First-principles data

Q: What does N12 give for CoAu5 (Cmmm) (remark: not the ground state)?
A: The net spin moment is 0.25 Bohr magnetons per atom.

Q: What does PBEsol give for Mn7Ni (Pmmm) (remark: doubtful)?
A: The net spin moment is 0.06 Bohr magnetons per atom.

Q: What does HSE06+D3(BJ) give for NbMo2Se4Te2 (P-6m2)?
A: The net spin moment is 0.11 Bohr magnetons per atom.

Q: What does r2SCAN give for Mn2S3 (manganese(III) sulfide) (R-3c) (P = 4.5 GPa)?
A: The net spin moment is 0.00 Bohr magnetons per atom.